{"compound": "a regular As-As bond with added F near the interface of Al2O3 on As-terminated GaAs(001)", "system": "1.0 Å into the GaAs from interface 1, the upper As-terminated (001) face of GaAs against Al2O3", "method": "DFT-HSE06", "remark": "one site in one model; the passivant doesn't stay bonded at the defect; the defect moves or rebonds away from this site; includes a wider rearrangement of the stack; not checked against measurements", "energy of reaction for passivation, with the atomic chemical potential fixed by F₂ molecules and E_F at the centre of the GaAs band gap (negative if energy is released) [eV]": -4.39, "reaction energy for defect + HF → passivated defect + 1/2 H₂ (negative if exothermic), Fermi level at midgap of GaAs [eV]": -1.49}
{"compound": "Ge dangling bond back-bonded to three Ge atoms, plus added F, near the nitrided GeO₂/Ge(001) interface", "system": "z = 0.9 Å into Ge, with z = 0 at interface 2", "method": "HISS", "remark": "one site in one model; the site was built around H, so may be tight; a lower structure may be missing; not checked against measurements", "ΔE_pass (molecular F₂ reference, E_F at Ge midgap, negative if exothermic) [eV]": -3.61, "reaction energy for passivation by HF with release of 1/2 H₂ (E_F at Ge mid-gap, negative = exothermic) [eV]": -0.57}
{"compound": "an O vacancy with added F near the interface of monoclinic HfO2(001) on amorphous SiO2", "system": "0.6 Å into the amorphous SiO2 from interface 1", "method": "DFT-HSE06", "remark": "one site in one model; not checked against measurements", "passivation reaction energy (negative if exothermic) exchanging atoms with F2 molecules (Fermi level at mid-gap of monoclinic HfO2) [eV]": -3.90, "passivation reaction energy (negative if exothermic) from HF, releasing 1/2 H2 (Fermi level at mid-gap of monoclinic HfO2) [eV]": -0.99}
{"compound": "an O vacancy with added F near the interface of Al2O3 on As-terminated In0.5Ga0.5As(001)", "system": "1.8 Å into the amorphous Al2O3 from interface 1, the upper As-terminated (001) face of In0.5Ga0.5As against Al2O3", "method": "HISS", "remark": "one site in one model; not checked against measurements", "energy of reaction for passivation, with the atomic chemical potential fixed by F₂ molecules and E_F at the centre of the In₀.₅Ga₀.₅As band gap (negative if energy is released) [eV]": -5.53, "reaction energy for defect + HF → passivated defect + 1/2 H₂ (negative if exothermic), Fermi level at midgap of In₀.₅Ga₀.₅As [eV]": -2.49}
{"compound": "Si dangling bond (backed by three Si) with added F near the interface of HfO2/SiO2 on Si(001) (model 2)", "system": "0.8 Å beneath the top (001) surface of Si in contact with SiO₂, interface 1", "method": "DFT-HSE06", "remark": "one site in one model; the site was built around H, so may be tight; a lower structure may be missing; not checked against measurements", "ΔE_pass (molecular F₂ reference, E_F at Si midgap, negative if exothermic) [eV]": -4.92, "reaction energy for passivation by HF with release of 1/2 H₂ (E_F at Si mid-gap, negative = exothermic) [eV]": -2.01}
{"compound": "an N vacancy with added 2 F near the interface of Si3N4 on the polar faces of Al0.25Ga0.75N", "system": "1.2 Å into the amorphous Si3N4 from interface 1, the metal face, (0001), of Al0.25Ga0.75N against Si3N4", "method": "HISS", "remark": "one site in one model; not checked against measurements", "energy of reaction for passivation, with the atomic chemical potential fixed by F₂ molecules and E_F at the centre of the Al₀.₂₅Ga₀.₇₅N band gap (negative if energy is released) [eV]": -9.17, "passivation reaction energy (negative if exothermic) from 2 HF, releasing H2 (Fermi level at mid-gap of Al0.25Ga0.75N) [eV]": -3.08}
{"compound": "Sn on Ga's site with added F near the interface of amorphous HfO2 on amorphous InGaZnO4", "system": "1.1 Å into the amorphous InGaZnO4 from interface 1", "method": "DFT-HSE06", "remark": "one site in one model; a lower state of another sort isn't counted; the passivant doesn't stay bonded at the defect; includes a wider rearrangement of the stack; not checked against measurements", "energy change on passivation, atoms exchanged with F₂ molecules, Fermi level at midgap of amorphous InGaZnO₄ (negative if exothermic) [eV]": -2.23, "passivation energy relative to HF less 1/2 H₂, E_F at midgap of amorphous InGaZnO₄ (negative if exothermic) [eV]": 0.68}
{"compound": "nitrogen on the oxygen site with added fluorine near the interface of a-HfO₂ on a-In₂O₃", "system": "5.5 angstroms inside the In₂O₃ (amorphous) from interface 1", "method": "HISS", "remark": "one site in one model; includes a wider rearrangement of the stack; an unsure charge correction; its depth differs with its charge; not checked against measurements", "energy change on passivation, atoms exchanged with F₂ molecules, Fermi level at midgap of amorphous In₂O₃ (negative if exothermic) [eV]": -2.63, "passivation energy relative to HF less 1/2 H₂, E_F at midgap of amorphous In₂O₃ (negative if exothermic) [eV]": 0.41}
{"compound": "•N≡Ga3 dangling bond with an added F, near the interface of Al₂O₃ on Al₀.₂₅Ga₀.₇₅N(0001)", "system": "interface 2 (Al₂O₃ on N-polar Al₀.₂₅Ga₀.₇₅N(0001̄)), 1.2 Å into the Al₀.₂₅Ga₀.₇₅N", "method": "HISS", "remark": "one site in one model; the site was built around H, so may be tight; a lower structure may be missing; the passivant doesn't stay bonded at the defect; the defect moves or rebonds away from this site; its depth differs with its charge; not checked against measurements", "energy of reaction for passivation, with the atomic chemical potential fixed by F₂ molecules and E_F at the centre of the Al₀.₂₅Ga₀.₇₅N band gap (negative if energy is released) [eV]": -2.46, "reaction energy for defect + HF → passivated defect + 1/2 H₂ (negative if exothermic), Fermi level at midgap of Al₀.₂₅Ga₀.₇₅N [eV]": 0.58}